compound; case; method; transition level above valence band (+2/+1) [eV]; transition level below conduction band (+2/+1) [eV]
orthorhombic Sr2Si; native silicon interstitial (Si(i)); DD-RSH-CAM; 0.25; 0.51